Calculated properties

1. LuO6PoRa2 (Fm-3m): r²SCAN reflectance at a wavelength of 450 nm 9 %, reflectance at a wavelength of 550 nm 14 %, reflectance at a wavelength of 633 nm 17 %, reflectance at a wavelength of 650 nm 17 %